Simulation summary

According to r2SCAN, the V_Se^{0} defect (site 1 of 2) in Ge7S2Se2Te3 (space group Cm, monoclinic) (56-atom cell) has a mean outward NN displacement Δr around the defect of -0.107 Å and a largest host-atom relaxation distance of 0.733 Å.

At the r2SCAN level, the Sn_Ti^{0} defect (next to 2 Sn and 10 Ti) in Ti8Sn (space group I4/mmm, tetragonal) (27-atom cell) shows a mean outward NN displacement Δr around the defect of 0.049 Å and a largest host-atom relaxation distance of 0.140 Å.

According to PBEsol, a neutral Hf vacancy in HfTiO4 (space group Pnc2) (24-atom cell) has a mean outward NN displacement Δr around the defect of 0.171 Å and a largest host-atom relaxation distance of 0.359 Å.

At the HSE06 level, a neutral Ga vacancy (site 1 of 2) in HgGa2S2Se2 (space group P1) (35-atom cell) shows a mean outward NN displacement Δr around the defect of -0.169 Å and a largest host-atom relaxation distance of 1.214 Å.

According to r2SCAN, the V_Ni^{0} defect in TaCo2Ni (space group P4/mmm, tetragonal) (32-atom cell) has a mean outward NN displacement Δr around the defect of -0.018 Å and a largest host-atom relaxation distance of 0.076 Å.

According to r2SCAN, a neutral Cu-on-Au antisite in AuCu7 (space group Fm-3m) (32-atom cell) has a mean outward NN displacement Δr around the defect of -0.058 Å and a largest host-atom relaxation distance of 0.058 Å.

According to HSE06, the V_Cd^{0} defect in CsLaCdTe3 (space group Cmcm, orthorhombic) (36-atom cell) has a mean outward NN displacement Δr around the defect of -0.423 Å and a largest host-atom relaxation distance of 1.029 Å.

At the PBEsol level, the V_Ag^{0} defect in SrAg6F8 (space group R-3, rhombohedral) (30-atom cell) shows a mean outward NN displacement Δr around the defect of -0.147 Å and a largest host-atom relaxation distance of 0.777 Å.

According to r2SCAN, the Ge_Si^{0} defect (site 2 of 2) in SnSiGe2 (space group Pmc2_1, orthorhombic) (32-atom cell) has a mean outward NN displacement Δr around the defect of 0.042 Å and a largest host-atom relaxation distance of 0.045 Å.

At the r2SCAN+D3(BJ) level, the Cd_Mg^{0} defect in MgCd2SnO4 (space group Amm2, orthorhombic) (32-atom cell) shows a mean outward NN displacement Δr around the defect of 0.169 Å and a largest host-atom relaxation distance of 0.193 Å.

At the r2SCAN level, a neutral S-on-Te antisite (site 1 of 3) in CdZn3STe3 (space group Pm) (32-atom cell) shows a mean outward NN displacement Δr around the defect of -0.226 Å and a largest host-atom relaxation distance of 0.245 Å.

According to r2SCAN, a neutral As-on-Ga antisite (next to 4 As) in Ga5NAs4 (space group Imm2) (30-atom cell) has a mean outward NN displacement Δr around the defect of 0.103 Å and a largest host-atom relaxation distance of 0.257 Å.

According to r2SCAN, the La_Ba^{0} defect in BaLa2Se3 (space group P-3m1, trigonal) (24-atom cell) has a mean outward NN displacement Δr around the defect of -0.114 Å and a largest host-atom relaxation distance of 0.114 Å.

According to r2SCAN, the Zn_Al^{0} defect in LaPd4ZnAl2 (space group R-3m, rhombohedral) (32-atom cell) has a mean outward NN displacement Δr around the defect of 0.023 Å and a largest host-atom relaxation distance of 0.032 Å.

According to r2SCAN, the V_In^{0} defect (site 2 of 2) in In2GaAl3N6 (space group Pm, monoclinic) (24-atom cell) has a mean outward NN displacement Δr around the defect of 0.137 Å and a largest host-atom relaxation distance of 0.193 Å.

According to r2SCAN, neutral antisite vanadium on the Zn sublattice (next to 2 Cu, 2 V and 8 Zn) in VCuZn6 (space group P4/mmm, tetragonal) (32-atom cell) has a mean outward NN displacement Δr around the defect of -0.020 Å and a largest host-atom relaxation distance of 0.082 Å.

According to PBEsol, the V_Cl^{0} defect (1-fold site) in LiCl2 (space group P-1, triclinic) (24-atom cell) has a mean outward NN displacement Δr around the defect of 0.277 Å and a largest host-atom relaxation distance of 0.313 Å.

At the r2SCAN level, the N_Zn^{0} defect in Ti3ZnN (space group P6_3/mmc, hexagonal) (30-atom cell) shows a mean outward NN displacement Δr around the defect of 0.012 Å and a largest host-atom relaxation distance of 0.105 Å.

At the r2SCAN level, the V_Y^{0} defect (site 2 of 3) in Y5S6 (space group C2/m, monoclinic) (33-atom cell) shows a mean outward NN displacement Δr around the defect of 0.054 Å and a largest host-atom relaxation distance of 0.096 Å.

According to r2SCAN+rVV10, a neutral W-on-Te antisite (site 1 of 3) in W2SeTe3 (space group P-3m1) (48-atom cell) has a mean outward NN displacement Δr around the defect of -0.303 Å and a largest host-atom relaxation distance of 0.310 Å.

According to r2SCAN, the Se_S^{0} defect (site 1 of 7) in Cd8S7Se (space group P3m1, trigonal) (48-atom cell) has a mean outward NN displacement Δr around the defect of 0.087 Å and a largest host-atom relaxation distance of 0.093 Å.

At the r2SCAN level, the V_N^{0} defect in Sr3ZnN (space group Pm-3m, cubic) (35-atom cell) shows a mean outward NN displacement Δr around the defect of 0.198 Å and a largest host-atom relaxation distance of 0.200 Å.

At the r2SCAN level, the V_Ag^{0} defect (site 5 of 5) in Ag12Zn3Ga (space group P4/mmm, tetragonal) (32-atom cell) shows a mean outward NN displacement Δr around the defect of -0.054 Å and a largest host-atom relaxation distance of 0.126 Å.

According to r2SCAN, the Hg_Cd^{0} defect (site 2 of 2) in Cd2HgZn3S6 (space group Pm, monoclinic) (24-atom cell) has a mean outward NN displacement Δr around the defect of 0.020 Å and a largest host-atom relaxation distance of 0.032 Å.